Computed values

crystal; system; functional; remark; IR intensity per cell with the field normal to the surface [km/mol]
hydroxylated α-Al2O3(0001) (15.3 bridging OH/nm²); "band of the bend of OH bonded to two Al (the higher in wavenumber of 2 such; 2 modes per cell) at the reacting site before the step O-SiMe3* + TiCl4 → O-TiCl3* + SiMe3Cl (earlier: SiMe3(NMe2) binds at O-H and loses NMe2 as HNMe2), computational cell 1.4 nm² in area"; DFT (PBEsol); not checked against measurements; 100
α-cristobalite SiO2(101) slab bearing 4.9 single silanols (≡Si-OH) per square nanometer of surface; band of the Ru-O stretch of OH bonded to Ru (one mode per cell) at the reacting site after the step O-Ru(C5H5)* + H2O → O-Ru(OH)* + CpH (earlier: RuCp2 binds at O-H and loses Cp as CpH), computational cell 1.6 nm² in area; rev-vdW-DF2; "not checked against measurements; the product may have lower forms; less sure, as it couples to atoms that were held"; 26
β-Si3N4(0001) covered with NH2 (6.0 nm⁻²) and NH (6.0 nm⁻²); band of the Si-N stretch of NH2 bonded to Hf and Si (4 modes per cell) at the reacting site after the step N-H* + HfCl4 → N-HfCl3* + HCl, computational cell 1.5 nm² in area; DFT (PBEsol); "not checked against measurements; the product may have lower forms"; 150
amorphous InGaZnO4 with 6.9 OH per nm²; "band of the Ga-O stretch of OH bonded to Ga (the higher in wavenumber of 2 such; one mode per cell) at the reacting site before the step O-H* + WF6 → O-WF5* + HF, 1.2 nm² cell"; rev-vdW-DF2; "not checked against measurements; one small patch, and a learned potential made the glass"; 24